Computed values

Al₂YSc₃N₆ (C2), Cd_Al defect (6-fold site), 1 in every 6 substituted / MACE-MPA-0+D3(BJ) (machine-learned potential) / ΔE_sub 3.49 eV
PtTe (R-3m), Bi_Pt defect, 1 in every 14 substituted / PET-OMat-S (machine-learned potential) / ΔE_sub 1.32 eV
PbLi₂GeSe₄ (I-4), Sn_Pb defect, 1 in every 4 substituted / DFT-PBEsol / ΔE_sub 0.35 eV
Ga₃In₃Se₂Te₄ (Cm), Br_Te defect (site 2 of 4), 1 in every 12 substituted / DFT (LDA) (remark: doubtful: it includes the strain energy of another functional's geometry) / ΔE_sub -0.23 eV
W₂Nb₂S₅Se₃ (P3m1), Bi_Se defect (site 2 of 3), 1 in every 9 substituted / PET-OMAD-S (machine-learned potential) (remark: doubtful: it includes the strain energy of another functional's geometry) / ΔE_sub 1.44 eV
ordered PbSe₀.₅Te₀.₅ (R-3m), Bi_Pb defect, 1 in every 14 substituted / MACE-MPA-0 (machine-learned potential) / ΔE_sub 0.46 eV
rock-salt HfN (Fm-3m), O substituting for N, 1 in 16 / DFT-PBEsol / ΔE_sub -0.91 eV
RbKAs2F12 (P-1), Si substituting for As, 1 in 4 / DFT-PBE (remark: doubtful: it includes the strain energy of another functional's geometry) / ΔE_sub -2.91 eV
Hf2TiCN2 (P3m1), S substituting for C, 1 in 4 / optB88-vdW (remark: doubtful: it includes the strain energy of another functional's geometry) / ΔE_sub 0.36 eV
MoB (C2/c), Mn_Mo defect, 1 in every 14 substituted / DFT-PBEsol / ΔE_sub 0.42 eV
PdIn (Pm-3m), Fe substituting for In, 1 in 16 / MACE-MPA-0 (machine-learned potential) / ΔE_sub 1.22 eV
Sn₂Hf₂Se₃S₅ (P1), N_S defect (site 1 of 5), 1 in every 10 substituted / PBE+D3(BJ) (remark: doubtful) / ΔE_sub 1.66 eV